Q: What does HSE give for Ca23MgGe4O32 [Cmmm]?
A: The magnetic moment is 0.00 μ_B/atom.